vacancy-ordered double perovskite Cs2SnI6, carriers: holes by HSE06 hybrid DFT -> hole mass in HSE06, in the lightest direction 0.92 mₑ, hole mass in HSE06, in the heaviest direction 0.92 mₑ, density-of-states mass of the holes in HSE06 1.32 mₑ, assured density-of-states mass of the holes in HSE06 1.32 mₑ, complexity factor of the holes in HSE06 1.7, assured complexity factor of the holes in HSE06 1.7
K6Mg3H4F8 (space group I-4m2), carriers: holes by HSE06 hybrid DFT -> hole mass in HSE06, in the lightest direction 0.87 mₑ, assured density-of-states mass of the holes in HSE06 1.51 mₑ, complexity factor of the holes in HSE06 1.2, assured complexity factor of the holes in HSE06 1.2, least vertical distance from the holes' band to the next, near its edge, in HSE06 1.89 eV
Ag3HgVO4 (space group P1, No. 1), carriers: holes by HSE06 hybrid DFT -> hole mass in HSE06, in the lightest direction 0.44 mₑ, hole mass in HSE06, in the heaviest direction 1.42 mₑ, assured density-of-states mass of the holes in HSE06 0.97 mₑ, complexity factor of the holes in HSE06 1.5, assured complexity factor of the holes in HSE06 1.5, least vertical distance from the holes' band to the next, near its edge, in HSE06 0.87 eV
ScSbO3 (space group R-3, No. 148), carriers: holes by HSE06 hybrid DFT -> hole mass in HSE06, in the lightest direction 0.88 mₑ, hole mass in HSE06, in the heaviest direction 1.09 mₑ, assured density-of-states mass of the holes in HSE06 0.97 mₑ, complexity factor of the holes in HSE06 0.9, assured complexity factor of the holes in HSE06 0.9, least vertical distance from the holes' band to the next, near its edge, in HSE06 1.40 eV
Zr3WS8 (space group P312, No. 149), carriers: holes by HSE06 hybrid DFT -> hole mass in HSE06, in the lightest direction 0.37 mₑ, assured density-of-states mass of the holes in HSE06 0.59 mₑ, complexity factor of the holes in HSE06 1.3, assured complexity factor of the holes in HSE06 1.1, least vertical distance from the holes' band to the next, near its edge, in HSE06 0.67 eV
GaGeAs2 (space group P-3m1, No. 164), carriers: holes by HSE06 hybrid DFT -> hole mass in HSE06, in the lightest direction 0.10 mₑ, hole mass in HSE06, in the heaviest direction 1.13 mₑ, assured density-of-states mass of the holes in HSE06 0.89 mₑ, complexity factor of the holes in HSE06 7.0, assured complexity factor of the holes in HSE06 7.0, least vertical distance from the holes' band to the next, near its edge, in HSE06 0.36 eV
InS (space group C2/m, No. 12), carriers: holes by HSE06 hybrid DFT -> hole mass in HSE06, in the lightest direction 0.49 mₑ, hole mass in HSE06, in the heaviest direction 15.98 mₑ, assured density-of-states mass of the holes in HSE06 1.91 mₑ, complexity factor of the holes in HSE06 2.3, assured complexity factor of the holes in HSE06 2.3, least vertical distance from the holes' band to the next, near its edge, in HSE06 0.22 eV
CdZnAs2 (space group Pca21), carriers: holes by HSE06 hybrid DFT -> hole mass in HSE06, in the lightest direction 0.21 mₑ, hole mass in HSE06, in the heaviest direction 0.71 mₑ, assured density-of-states mass of the holes in HSE06 0.40 mₑ, complexity factor of the holes in HSE06 1.1, assured complexity factor of the holes in HSE06 1.1, least vertical distance from the holes' band to the next, near its edge, in HSE06 0.39 eV
Hg3V2O6 (space group C2/m, No. 12), carriers: holes by HSE06 hybrid DFT -> hole mass in HSE06, in the lightest direction 0.32 mₑ, assured density-of-states mass of the holes in HSE06 1.45 mₑ, complexity factor of the holes in HSE06 3.6, assured complexity factor of the holes in HSE06 3.6, least vertical distance from the holes' band to the next, near its edge, in HSE06 2.38 eV
Hg2VO3 (space group P-1, No. 2), carriers: holes by HSE06 hybrid DFT -> hole mass in HSE06, in the lightest direction 0.30 mₑ, hole mass in HSE06, in the heaviest direction 12.6 mₑ, assured density-of-states mass of the holes in HSE06 1.60 mₑ, complexity factor of the holes in HSE06 4.4, assured complexity factor of the holes in HSE06 4.4, least vertical distance from the holes' band to the next, near its edge, in HSE06 1.82 eV
pyrochlore Lu2Sn2O7, carriers: holes by HSE06 hybrid DFT -> hole mass in HSE06, in the lightest direction 2.10 mₑ, hole mass in HSE06, in the heaviest direction 2.10 mₑ, density-of-states mass of the holes in HSE06 2.71 mₑ, assured density-of-states mass of the holes in HSE06 2.71 mₑ, complexity factor of the holes in HSE06 1.5, assured complexity factor of the holes in HSE06 1.5
HgVO3 (space group P-1, No. 2), carriers: holes by HSE06 hybrid DFT -> hole mass in HSE06, in the lightest direction 0.39 mₑ, hole mass in HSE06, in the heaviest direction 3.18 mₑ, assured density-of-states mass of the holes in HSE06 1.22 mₑ, complexity factor of the holes in HSE06 1.6, assured complexity factor of the holes in HSE06 1.6, least vertical distance from the holes' band to the next, near its edge, in HSE06 1.23 eV
Zn5Ga5SbAs4S5 (space group Pmm2, No. 25), carriers: holes by HSE06 hybrid DFT -> hole mass in HSE06, in the lightest direction 0.09 mₑ, assured density-of-states mass of the holes in HSE06 0.56 mₑ, complexity factor of the holes in HSE06 3.8, assured complexity factor of the holes in HSE06 3.8, least vertical distance from the holes' band to the next, near its edge, in HSE06 0.75 eV
AuAlTe2 (space group I-42d), carriers: holes by HSE06 hybrid DFT -> hole mass in HSE06, in the lightest direction 0.25 mₑ, hole mass in HSE06, in the heaviest direction 0.50 mₑ, assured density-of-states mass of the holes in HSE06 0.33 mₑ, complexity factor of the holes in HSE06 0.8, assured complexity factor of the holes in HSE06 0.8, least vertical distance from the holes' band to the next, near its edge, in HSE06 0.08 eV